First-principles data

Task: estimate the hybrid DFT (HSE06) result for an O vacancy near the interface of Al2O3 on As-terminated In0.5Ga0.5As(001) (1.0 Å into the amorphous Al2O3 from interface 1, the upper As-terminated (001) face of In0.5Ga0.5As against Al2O3) (remark: one site in one model; shallow levels aren't counted; includes a wider rearrangement of the stack).
Answer: charge state stable throughout the band gap of In0.5Ga0.5As 0.00 e